formula  case  functional  remark  result
hydrogenated a-SiCN containing 21 atom % H (Si<sub>46</sub>N<sub>32</sub>C<sub>26</sub>H<sub>28</sub> supercell)  reaction Si-N + HF → Si-F + H-N of one molecule with one Si-N bond, reaction at one 1.79 Å bond selected for a low product state, where the attacked Si has 1 H and 3 N ligands and the departing N binds 3 Si at 89° and 120° to that bond  rev-vdW-DF2 on r2SCAN+rVV10 geometries  the same calculation in r2SCAN+rVV10 missed its lab check on reaction energies; the glass is a bond-switching model; this glass's gap and easiest reactions may be those of defects  energy change on reaction, starting from the free gas and the gas-free glass (negative when favoured) -1.95 eV
borosilicate glass with a 4:15 molar ratio of boron to silicon (model composition Si<sub>30</sub>B<sub>8</sub>O<sub>72</sub>)  reaction Si-O + HF → Si-F + H-O of one molecule with one Si-O bond, for one representative 1.63 Å Si–O bond, attacked Si coordinated by 4 O, leaving O by 2 Si, Si–O–Si angle 126°  rev-vdW-DF2 on r2SCAN+rVV10 geometries  the same calculation in r2SCAN+rVV10 missed its lab check on reaction energies; the glass is a bond-switching model  energy change on reaction, starting from the free gas and the gas-free glass (negative when favoured) 0.32 eV
COOH* → CO* + OH* on the Sc/Si-terminated ScSi(010) surface (lattice parameters c < a < b)  -  rev-vdW-DF2  not checked against measurements; the program warned about an electronic state  reaction energy for separately adsorbed reactants and products -1.35 eV
CH<sub>2</sub>NH<sub>2</sub>(ads) → CH<sub>2</sub>(ads) + NH<sub>2</sub>(ads) on mixed-terminated (Al/Rh) RhAl(110)  -  r2SCAN+rVV10//rev-vdW-DF2  not checked against measurements  reaction energy for separately adsorbed reactants and products 0.07 eV
elementary step NH<sub>3</sub>* + Br* ⟶ NH<sub>2</sub>* + HBr* on Br-precovered Mo(110) at 6.2 Br per nm²  slab area 1.12 × 10⁻¹⁴ cm² per cell  rev-vdW-DF2  not checked against measurements  reaction energy for separately adsorbed reactants and products 1.62 eV
dissociation of adsorbed SiHN(CH<sub>3</sub>)<sub>2</sub> into adsorbed SiN(CH<sub>3</sub>)<sub>2</sub> and H on the Ni/Si-terminated NiSi(111) surface  -  optB88-vdW//rev-vdW-DF2  not checked against measurements  reaction energy for separately adsorbed reactants and products -0.24 eV
reaction TiCl4* + Si* → TiCl3* + SiCl* on Si/Ti-terminated C54-TiSi2(131) (axes a < b < c)  -  optB88-vdW//rev-vdW-DF2  this method puts whole depositions too far uphill  reaction energy for separately adsorbed reactants and products -0.05 eV
the reaction CH3C(C)CHC* → CH2C(C)CHC* + H* on Ru(0001)  -  RPBE//rev-vdW-DF2  not checked against measurements  reaction energy for separately adsorbed reactants and products 0.16 eV
reaction Ti(N(CH3)2)CpN* → TiCpN* + N(CH3)2* on N/Ti-terminated TiN(100)  -  r2SCAN+rVV10//rev-vdW-DF2  this method puts whole depositions too far uphill  reaction energy for separately adsorbed reactants and products 1.29 eV
the reaction Al(C2H5)(acac)* → Al(acac)* + C2H5* on Al-terminated θ-CuAl2(001)  acac: acetylacetonate  RPBE//rev-vdW-DF2  this method puts whole depositions too far uphill; the surface itself rearranges  reaction energy for separately adsorbed reactants and products 0.88 eV
reaction Ti(N(CH3)2)2Cl2* + Al* → Ti(N(CH3)2)2Cl* + AlCl* on Al-terminated γ-TiAl(110)  -  r2SCAN+rVV10//rev-vdW-DF2  this method puts whole depositions too far uphill; the slab's lower magnetic state isn't used  reaction energy for separately adsorbed reactants and products -0.71 eV
vitreous HfAl<sub>2</sub>O<sub>5</sub>  reaction Al-O + NH3 → Al-NH2 + H-O of one molecule with one Al-O bond, for one representative 1.85 Å Al–O bond, attacked Al coordinated by 5 O, leaving O by 3 Al, at 100° and 131° to the breaking bond  PBE0-D3(BJ) on r2SCAN+rVV10 geometries  the same calculation in r2SCAN+rVV10 missed its lab check on reaction energies; a learned potential made the glass; other bonds change too; the search is unsure in glasses with a metal  energy change on reaction, starting from the free gas and the gas-free glass (negative when favoured) 1.46 eV
amorphous Al2O3 with 7.2 OH per nm²  reaction O-H* + SiH3Me → O-SiH2Me* + H2 (SiH3Me = methylsilane), 1.11 nm² cell  ωB97M-V//r2SCAN+rVV10  not checked against measurements; one patch of a glass that a learned potential made; the slab has a lower form  ΔE<sub>r</sub> for non-interacting reactants going to non-interacting products, with the surface annealed -0.81 eV
the reaction Cu(dmap)2* → Cu(dmap)* + dmap* on Cu(111)  dmap: 1-dimethylamino-2-propoxide  r2SCAN+rVV10//rev-vdW-DF2  this method puts whole depositions too far uphill  reaction energy for separately adsorbed reactants and products -0.74 eV
loss of Cl from Al(CH<sub>3</sub>CH(CH<sub>2</sub>)CH<sub>3</sub>)Cl* forming Al(CH<sub>3</sub>CH(CH<sub>2</sub>)CH<sub>3</sub>)* and Cl* over Al<sub>3</sub>Ti(110) (Al-terminated)  -  RPBE//rev-vdW-DF2  this method puts whole depositions too far uphill  reaction energy for separately adsorbed reactants and products 0.19 eV
amorphous TiO<sub>2</sub> with 4.1×10¹⁴ OH/cm²  reaction Ru(tmm)(CO)3 → Ru(tmm)(CO)2* + CO (Ru(tmm)(CO)3 = tricarbonyl(trimethylenemethane)ruthenium) at a full inhibitor layer of 3-hexyne (bound by hexyne + H* → C6H11*; 2.7 per nm²), less one molecule per cell,, 1.46 nm² of surface per supercell  ωB97M-V//r2SCAN+rVV10  not checked against measurements; one patch of a glass that a learned potential made; the separated products may be too high  E(separated products) − E(separated reactants) 0.45 eV